Task: estimate the r²SCAN+rVV10 result for a substitutional Ru impurity at the B site in hexagonal BN (remark: this charge state isn't settled).
Answer: distance between Ru and its nearest neighbor N in the -3 charge state 2.03 Å and ruthenium displacement from the lattice site in the -3 charge state 1.02 Å

Q: What does DFT-r2SCAN give for the Ru interstitial in Al₃YN₄ (Cm, no. 8) (chemically ordered alloy) (remark: the guest may have taken a host atom's site)?
A: The distance between Ru and its nearest neighbor N in the +4 charge state is 1.90 Å.

Q: What does DFT-r2SCAN give for a substitutional Ru impurity at the Ta site in Ta₃N₅ (Cmcm, no. 63) (site 8f (6 × N, mean bond length 2.09 Å))?
A: The distance between Ru and its nearest neighbor N in the -3 charge state is 2.01 Å and the ruthenium displacement from the lattice site in the -3 charge state is 0.12 Å.